Simulation summary

Calculations on CaRu3SnGe [P-6m2] with PET-OMat-S (machine-learned potential) yield a volume of 18.7 Å³ per atom.